DFT results

compound, space group, system, theory, remark, result
CdPb₂S₂Se, "Cm, monoclinic", +3% (001) biaxial strain, DFT-r2SCAN, -, static dielectric constant 44
Hf2Sn2SeS, P4mm, -, N12, -, shear modulus (Hill average) 37.69 GPa; Young's modulus (Hill average) 101.7 GPa; elastic constant C11 173.3 GPa; elastic constant C12 95.63 GPa; elastic constant C13 58.20 GPa; elastic constant C33 244.8 GPa
Zn₂AuMgSe₄, "I4̄2m, tetragonal", +1.2% (001) biaxial strain, DFT-HSE06, -, "density of states within about 0.2 eV of the Fermi level 0.558 states/eV per atom; energy relative to the unstrained cell 1.202 meV/atom; mean in-plane stress, positive in tension 0.574 GPa"
Ni₃Li₂Si, "R3̄m, rhombohedral", -, DFT (LDA), -, volume 12 Å³/atom
Ga₅InP₃As₃, "P3m1, trigonal", -, DFT-r2SCAN, -, lattice constant a 3.964 Å; lattice constant c 19.72 Å; density 4.833 g/cm³; mean distance to the nearest neighbour 2.419 Å
Pt₅IrNb₂, "I4/mmm, tetragonal", -, DFT-PBEsol, -, calculated band gap 0.0 eV
monoclinic WMgO₄, -, +2% (001) biaxial strain, DFT-r2SCAN, -, "energy relative to the unstrained cell 6.789 meV/atom; mean in-plane stress, positive in tension 4.764 GPa"
GaMn, "P2₁3, cubic", -, DFT-PBEsol, -, density of states within about 0.2 eV of the Fermi level 0.884 states/eV per atom; spin polarisation near the Fermi level -24.77 %; largest spin moment on one atom 2.089 μB
CaClI, "C2/m, monoclinic", "ε_[001] = -1.5%, uniaxial", HISS, -, calculated smallest direct gap 5.829 eV
IrTi, "Cmmm, orthorhombic", -, PET-OMat-S (machine-learned potential), -, formation energy -0.9 eV/atom
Sn₅InNi₂Sr₂, "Amm2, orthorhombic", -, DFT-HSE06, -, density of states within about 0.4 eV of the Fermi level 0.300 states/eV per atom
Ru₃V₂, "I4/mmm, tetragonal", -, DFT-PBEsol, -, lowest optical phonon at the zone centre (negative if imaginary) 91.57 cm⁻¹
Hg2SSe, P-4m2, -, DFT (LDA), -, lowest optical phonon at the zone centre (negative if imaginary) 16.41 cm⁻¹
SnPt₄, "I4/m, tetragonal", -, TM, -, density of states within about 0.2 eV of the Fermi level 0.725 states/eV per atom
B1 InP, -, "+1% biaxial strain in (110), no Poisson relaxation", GFN1-xTB (tight binding), -, "energy relative to the unstrained cell 3.072 meV/atom; mean in-plane stress, positive in tension 2.213 GPa"
MoGe₂C₃, "P3m1, trigonal", at the lattice parameters of MoSi₂C₃, DFT-HSE06, -, density of states within about 0.2 eV of the Fermi level 0.137 states/eV per atom
Ru₃V₃NbTa₂Ti₃, "Cmm2, orthorhombic", -, DFT-r2SCAN, -, density of states within about 0.4 eV of the Fermi level 0.913 states/eV per atom
CuAg₄NCl₂, "Immm, orthorhombic", -, PET-OMat-S (machine-learned potential), -, volume 20 Å³/atom
AsSb₃STe₅, "R3m, rhombohedral", -, DFT (LDA), -, calculated band gap 0.2 eV
Sn₃AsO₄F₃, "R3, rhombohedral", at the lattice parameters of Sn₃PO₄F₃, DFT-r2SCAN, without LO-TO splitting, highest zone-center phonon 852 cm-1
TiHfC, "Fmmm, orthorhombic", at the lattice parameters of HfMoC, rev-vdW-DF2, -, density of states within about 0.2 eV of the Fermi level 0.585 states/eV per atom
Ga3Al3P5As, P3m1, -, DFT-PBEsol, -, volume 21 Å³/atom
rhombohedral Bi, -, -1.6% (112̄0) biaxial strain, DFT-HSE06, -, lowest optical phonon at the zone centre (negative if imaginary) 89.37 cm⁻¹
K₂TeO₃, "Cc, monoclinic", -, MACE-MPA-0 (machine-learned potential), -, bulk modulus 20 GPa
CaIrRuSn2, I-4m2, -, vdW-DF3-opt1, without LO-TO splitting, highest zone-center phonon 241 cm-1
PbCs₂F₆, "P3̄m1, trigonal", -, DFT-PBEsol, -, elastic constant C33 28.33 GPa; elastic constant C44 10.34 GPa; Poisson's ratio (Hill average) 0.299; longitudinal speed of sound in a polycrystal 2.529 km/s; transverse speed of sound in a polycrystal 1.355 km/s; elastic Debye temperature 166.6 K
TaLaBa₂O₆, "R3̄, rhombohedral", -, HSE06+BSE, doubtful, binding energy of the lowest direct exciton 0.672 eV; refractive index at 589 nm with excitons 2.190
InK₂H₅, "P4/mmm, tetragonal", -, RPA@r2SCAN, -, formation energy -0.1 eV/atom
hcp Cd, "P6₃/mmc, hexagonal", "ε_[112̄0] = -1.5%, uniaxial", DFT-PBEsol, without LO-TO splitting, highest zone-center phonon 114 cm-1
BiCaS₂Br, "C2/m, monoclinic", -, DFT-PBEsol, -, static dielectric constant 21
KRb₃H₄, "Cmmm, orthorhombic", -, DFT-HSE06, -, shear modulus (Hill average) 9.32 GPa; Young's modulus (Hill average) 22.39 GPa; Poisson's ratio (Hill average) 0.202; longitudinal speed of sound in a polycrystal 3.239 km/s; transverse speed of sound in a polycrystal 1.980 km/s; elastic Debye temperature 219.3 K
InAlCdS₄, "I4̄, tetragonal", -, WC, -, electron effective mass 0.27 m_e